Computed values

Cs3Cl2Br in P-6m2 by PET-OMat-S (machine-learned potential) -> softest optical mode frequency at q = 0 (negative if unstable) 27.94 cm⁻¹
Ta2NbSiC4 in P3m1 by PET-OMat-S (machine-learned potential) -> softest optical mode frequency at q = 0 (negative if unstable) 51.94 cm⁻¹
Sr2LaTaO6 in R-3 by MACE-MPA-0 (machine-learned potential) -> softest optical mode frequency at q = 0 (negative if unstable) 72.63 cm⁻¹
Sr4PBiSe in I4mm by MACE-MPA-0+D3(BJ) (machine-learned potential) -> softest optical mode frequency at q = 0 (negative if unstable) -57.16 cm⁻¹
Mn2Au4Pd3 in C2/m by PET-OMat-S (machine-learned potential) (remark: not the ground state) -> softest optical mode frequency at q = 0 (negative if unstable) 55.16 cm⁻¹
CdBe3S3Te in R3m by PET-OMat-S (machine-learned potential) -> softest optical mode frequency at q = 0 (negative if unstable) 81.37 cm⁻¹
Fe2PtAgNi4 in P4/mmm by MACE-MPA-0 (machine-learned potential) -> softest optical mode frequency at q = 0 (negative if unstable) 110.3 cm⁻¹
Nb2MoO8 in Cmm2 by PET-OMAD-S (machine-learned potential) -> softest optical mode frequency at q = 0 (negative if unstable) -272.3 cm⁻¹